First-principles data

With r2SCAN+rVV10, we obtain for the etch step (*O)(*Si)(*SiH)SiF + HF(g) + H2O(g) → (*O)(*Si)SiF2 + *SiH2 + H2O(g) (HF breaking the Si-Si dimer bond, with H2O as the proton's relay; O inserted in one of its back bonds) on (2×1)-reconstructed Si(100) carrying one H on every dimer atom (in-plane supercell area: 1.18 nm2) a length of the Si–F bond formed in the reaction, in the product geometry of 1.59 angstrom and a length of the Si–H bond formed in the reaction, in the product geometry of 1.48 angstrom.
With r2SCAN+rVV10, we obtain for the etch step (*N)2SiF2 + HF(g) + NH3(g) → (*N)SiF3 + *NH + NH3(g) (HF breaking the Si-N back bond, with NH3 as the proton's relay; once the site has reacted with 1 HF; the site also has a dative bond to *NH2) on β-Si3N4(0001) with 6.0 OH and 6.0 NH per nm² (1.50 nm² cell) (remark: the surface is metastable, as it has a lower form) a r(Si–F) (newly formed bond, product) of 1.68 angstrom and a r(N–H) (newly formed bond, product) of 1.01 angstrom.
Calculations on the etch step (*CH2)(*O)2SiF + HF(g) + H2O(g) → (*CH2)(*O)SiF2 + *OH + H2O(g) (HF breaking the Si-O back bond, with H2O as the proton's relay; CH2 in place of one of the site's O neighbours) on α-cristobalite SiO2(101) surface with 4.9 single silanols/nm² (lateral cell size: 1.63 nm²) with r2SCAN+rVV10 yield a r(Si–F) (newly formed bond, product) of 1.61 angstrom and a r(O–H) (newly formed bond, product) of 0.97 angstrom.
With r2SCAN+rVV10, we obtain for the etch step (*Ge)(*GeF)(*Si)SiF + F2(g) → (*Ge)(*GeF)SiF2 + *SiF (F2 breaking the Si-Si back bond) on (100)-oriented Si0.5Ge0.5 with a 2×1 surface whose dimer atoms each carry one F (initial coordination shell of Si: F at 1.59 Å, Si at 2.35 Å, two Ge at 2.39 and 2.47 Å, rupture of the 2.35 Å bond, supercell area 1.22 nm²) (remark: one random arrangement of the alloy) a length of the new Si-F bond in the product (shorter of two) of 1.58 Å and a length of the new Si-F bond in the product (longer of two) of 1.63 Å.